DFT results

crystal  space group  system  functional  remark  result
Ce-doped polar orthorhombic ZrO2 (Pca2₁) with Ce on 6.25% of cation sites  -  fully relaxed, single Zr30Ce2O64 SQS  DFT-HSE06  -  orientationally averaged static dielectric constant, clamped cell 26.1; static dielectric constant along the long a axis at fixed strain 21.8; b-axis static k value at fixed strain 27.8; low-frequency dielectric constant along [001], the polar axis, at constant strain 28.6
reactant complex of the gas-phase reaction Si(CH3)3(NHSi(CH3)3) + Si(OH)(OSiH3)3 → Si(OH)(CH3)3 + Si(CH3)3(NHSi(OSiH3)3)  -  singlet; second reactant: a molecular model of a lone silanol; surface modeled: silica  ωB97X-D3(BJ)  -  Si–N distance (bond broken in the reaction) 1.75 angstrom; silicon-nitrogen bond order from Mayer analysis for the bond that the reaction breaks 0.97; Si–O distance (bond broken in the reaction) 1.62 angstrom; silicon-oxygen bond order from Mayer analysis for the bond that the reaction breaks 1.31; Si–O distance (bond formed in the reaction) 3.57 angstrom; Mayer bond order of the Si–O bond formed in the reaction 0.00
densified vitreous SiO2  -  one HF molecule  transition-state theory on r2SCAN+rVV10  not checked against measurements; the glass is a bond-switching model; uncertain by an order of magnitude or more; a real film may be far more permeable; in some cells a lower path may be missing  common logarithm of the infinite-dilution permeability in mol m⁻¹ s⁻¹ Pa⁻¹ at T = 200 °C (median of 5 supercells) -21.8; common logarithm of the infinite-dilution permeability in mol m⁻¹ s⁻¹ Pa⁻¹ at T = 400 °C (median of 5 supercells) -19.9; common logarithm of the infinite-dilution permeability in mol m⁻¹ s⁻¹ Pa⁻¹ at T = 900 °C (median of 5 supercells) -17.8
amorphous In-Zn oxide (In:Zn = 1:5)  -  O atom (bonded to 1 In and 3 Zn; 3.01 Å from the defect) at an O vacancy holding one H (charge +1; as H on metal; the missing O was bonded to 4 Zn; nearest metals Zn at 2.0 Å, Zn at 2.1 Å, Zn at 2.2 Å, Zn at 2.6 Å and Zn at 3.6 Å)  DFT-r2SCAN  not checked against measurements; a learned potential made the glass; includes a lasting rearrangement of the glass; without the cell's charged background, about 0.2 eV higher per unit of positive charge; with the core hole its sign may differ  initial-state O 1s core-level shift (CLS) from the mean O binding energy in the defect-free film 0.32 eV; O 1s binding energy shift without final-state effects, relative to the same atom in the absence of the defect 0.02 eV
Ti-doped polar orthorhombic ZrO2 (Pca2₁) with Ti on 12.5% of cation sites  -  fully relaxed at zero stress, one Zr28Ti4O64 special quasirandom structure, uniform switching path that exchanges the polar and spacer layers  DFT-PBEsol  the same calculation in r2SCAN+rVV10 missed its lab check; another path to the same state is lower; real films switch at far lower fields  Ec,int from the path's maximum slope, forward direction 9.5 MV/cm; intrinsic coercive field for backward switching, from the steepest slope of the energy path 11.1 MV/cm
Zn/Sn co-substituted wurtzite AlN with cation-site fractions of 8.33% Zn and 8.33% Sn  -  fully relaxed, single Al40Zn4Sn4N48 SQS  r2SCAN+rVV10  -  average Bader charge per Al atom 2.50 e; average Bader charge per Zn atom 1.09 e; average Bader charge per Sn atom 2.04 e; average Bader charge per N atom -2.34 e
monoclinic ZrO2  P21/c  interstitial F, net spin 1 μB at charge 0 and 0 μB at charge -1, in a metastable form at charge 0  HSE06 + one-dimensional multiphonon theory  the host also self-traps holes; from an extrapolated curve; near or past the s-wave limit, so it only shows fast capture; such values missed their lab check badly, and real capture can be far faster  hole trapping cross-section at 300 K, direct multiphonon mechanism, trap charge -1 before capture 1.2e-13 cm²; hole trapping cross-section at 150 K, direct multiphonon mechanism, trap charge -1 before capture 2.8e-13 cm²; hole trapping cross-section at 450 K, direct multiphonon mechanism, trap charge -1 before capture 7.5e-14 cm²; hole capture coefficient Cp at 300 K by direct multiphonon capture, initial charge state -1 8e-07 cm³/s; Ea(σp) near 300 K, q = -1 before capture -0.03 eV
Li atom inserted into amorphous Ta2N  -  initially placed in the largest voids and relaxed, averaged over sites  PBEsol on r2SCAN geometries  the same calculation in r2SCAN missed its lab check; a learned potential made the glass; the glass settled further at some sites; other atoms move most in some hops; single hops understate the barrier to diffusion  Em of the easiest single hop 1.41 eV; solution energy at the saddle point of the lowest-barrier hop, relative to bulk Li 1.12 eV